DFT results

* half-Heusler TaRuSb, neutral Sb-on-Ta antisite defect, 24-atom cell: GGA-PBEsol average outward displacement of the defect's nearest neighbors 0.024 Å, largest displacement magnitude among host-lattice atoms 0.050 Å
* low cristobalite (silica), (001)-oriented surface, 7.1 Å film: GGA-PBE surface formation energy 1.88 J/m² [experimental value: SiO2 (amorphous): mean surface energy = 0.259 J/m² (296 K, surface enthalpy, dried precipitated silica gel, heat of solution calorimetry)]